## Ba8PdAu4 (space group #166)
r2SCAN meta-GGA results
magnetic moment: 0.00 μB per atom

## Cs5AgTi6Se27 (space group P31c)
HSE06, with r²SCAN's spin-orbit correction results
computed band gap in the photodiode: 1.29 eV

## Hf3O3N2 (space group Cmcm)
r²SCAN+rVV10 results
formation energy: -3.00 eV per atom

## CdHfO3 (cadmium hafnate) (space group #62)
r2SCAN meta-GGA results
lattice thermal conductivity in its best direction at 300 K by the Boltzmann equation in r2SCAN: 3.73 W/(m K)

## Bi3O2S3 (space group #12)
r2SCAN meta-GGA results
formation energy: -0.79 eV per atom

## NaIn (space group #227)
r²SCAN, with independent particles results
film's extinction coefficient k at 193 nm: 1.50
film's refractive index n at 193 nm: 0.31
thickness for an optical density of 3 at 193 nm: 81 nm

## NbWB3 (space group #63), (111) facet
r2SCAN meta-GGA results
work function: 4.43 eV

## SrPd2As2 (space group #139)
r2SCAN meta-GGA results
formation energy: -0.84 eV per atom